Formula  Symmetry  Case  Functional  Calculated band gap [eV]
ordered Ge0.75Si0.25  Cm, monoclinic  strained +6.75% in shear between [001] and [010]  DFT-PBE  0.00
WSeTe  -  ultrathin sheet, strained -1.2% along both in-plane axes  HSE06@PBE  1.83
AlNO4  I-4, tetragonal  -  HSE06@PBE  8.02
BaCaZr2O6  P4/mmm, tetragonal  -  DFT (LDA)  3.23